- TiPtSi2 (Pm, monoclinic): DFT-PBE DOS near EF (about ±0.4 eV) 0.588 states/eV per atom